We ran r2SCAN+U on Mn2NaO4Sc (R-3m) and found that its theoretical least direct gap is 2.25 eV.